{"formula": "V15WC8", "sg": "Cm", "case": "W at infinite dilution", "xc": "DFT (r2SCAN)", "enthalpy of solution of the dopant [eV]": 0.27, "enthalpy of solution of the dopant at saturation [eV]": 0.30, "volume change per dopant atom [Å^3]": 2.7, "solute-vacancy binding energy [eV]": 0.17}
{"formula": "Mg23Zn8WTe32", "sg": "P-42m", "xc": "r2SCAN+rVV10", "average volume per atom [Å3/atom]": 32.0}
{"formula": "MnGe23O48", "sg": "C2", "xc": "r2SCANh", "enthalpy of formation [eV per atom]": -1.76}
{"formula": "Nb5Ga3B", "sg": "P63/mcm", "xc": "DFT (r2SCAN)", "average volume per atom [Å3/atom]": 15.6}
{"formula": "Hg2Nb2O7", "sg": "Fd-3m", "xc": "a search for surface states (r2SCAN)", "remark": "a learned potential puts a cut that couldn't be used 0.56 J/m² lower; the crystal distorts in a learned potential", "calculated extent of unoccupied surface states into the band gap [eV]": 0.00, "calculated energy by which filled surface states extend into the bandgap [eV]": 0.20, "calculated combined extension of occupied and unoccupied surface states into the gap [eV]": 0.20}
{"formula": "Sr2Si5N8", "sg": "Pmn21", "case": "neutral N vacancy", "xc": "DFT (r2SCAN)", "vacancy-induced change in total magnetic moment [μ_B]": 1}
{"formula": "Al4B6O15", "sg": "R3", "xc": "DFT (r2SCAN)", "volumetric mass density [g/cm^3]": 2.80, "energy above the convex hull of competing phases [meV/atom]": -6, "E_coh per atom [eV per atom]": 6.65}
{"formula": "BeIn2GeN4", "sg": "Pmn21", "case": "(210) face", "xc": "r2SCAN+rVV10", "surface energy per unit area [J/m2]": 1.58}